Cu2ZnHfS4 [P-42m] by r2SCAN -> atomic volume 19.8 A^3/atom
Cu2SiS3 [Cmc21], substitutional vanadium on the Si site, on 1 of 6 sublattice sites by GW (G0W0@r2SCAN) -> calculated electronic gap between occupied and empty levels 0.878 eV
V2AgO6(100) slab [P-1], d_slab = 3.5 Å by HSE06 -> calculated bandgap 1.45 eV
BaSrPt(11-20) slab [P3m1], d_slab = 11.0 Å by HSE03 (remark: doubtful: it includes the strain energy of another functional's geometry) -> surface energy 0.51 J m-2
Ni3ZnC [Pm-3m], Mg substituting for Zn, 1 in 8 by LDA -> DOS near EF (about ±0.4 eV) 0.633 states/eV per atom
chalcopyrite AgAlS2 [I-42d], Ti substituting for Ag, 1 in 10 by HSE06 (remark: doubtful: the moment doesn't fit the electron count, so bands are partly filled on this k-mesh) -> calculated width of the largest electronic gap close to EF 1.846 eV, calculated electronic gap between occupied and empty levels 0.000 eV, net spin magnetic moment per cell 2.75 μB, highest spin moment of any atom 1.823 μB [measured: undoped AgAlS2 (chalcopyrite, I-42d): band gap = 3.13 eV]
LiCl2 [P-1], (100) surface, 7.0 Å film by PBEsol -> electron affinity (EA) 4.33 eV
Fe7Ni2(0001) slab [P-3m1], d_slab = 7.3 Å by EAM (force field) -> surface energy 2.05 J m-2
Co4Pt5Ni4 [I4/m] by r2SCAN -> unit-cell edge length a 9.423 Å, lattice parameter c 3.721 Å, crystallographic density Dx 14.53 g cm⁻³, average nearest-neighbour interatomic distance 2.508 Å, minimum nearest-neighbour distance 2.489 Å
α-V2O5 [Pmmn], Li_V center, on 1 of 8 sublattice sites by r2SCAN+D3(BJ)-ATM -> substitution energy 6.50 eV
La4Au2Ag3(10-10) slab [P-3m1], d_slab = 8.8 Å by r2SCAN -> DOS near EF (about ±0.2 eV) 0.814 states/eV per atom
Hg3STe2 [I-4m2], (100) surface, 6.7 Å film by N12-SX -> electron affinity (EA) 4.10 eV